[GGA-PBE] LaIn3(111) (space group Pm-3m), slab thickness = 11.1 Å: density of states within about 0.2 eV of the Fermi energy = 0.632 states/eV per atom
[GGA-PBE] Si3Ge2Sn (space group Imm2), neutral Si antisite on the Sn site (SiSn), 30-atom cell, chemical potentials of the pure elements: formation enthalpy = -0.28 eV
[rigid-ion Morse (force field)] MgZn5O6(100) (space group C2), slab thickness = 4.8 Å: specific surface energy = 1.29 J/m²
[r²SCAN] Mg2CdZnTeSO2 (space group Pm) (remark: doubtful: the gap is so narrow that the bands may be inverted): effective mass of electrons = 0.21 m₀
[GGA-PBEsol] VWN2 (space group Pmm2), Mo incorporated on the W sublattice (Mo_W), sublattice concentration 1/8: substitution energy E_sub = -0.35 eV
[GGA-PBEsol] CuCrS2(11-20) (space group R3m), slab thickness = 5.2 Å: specific surface energy = 0.78 J/m²
[GGA-PBEsol] Ti2HgSn (space group Pmmm): formation energy per atom = -0.26 eV per atom
[GGA-PBEsol] GaAlSbAs (space group R3m), neutral Al interstitial, 28-atom cell: calculated widest gap in the density of states around EF = 0.489 eV, calculated ε(lowest unoccupied) − ε(highest occupied) = 0.000 eV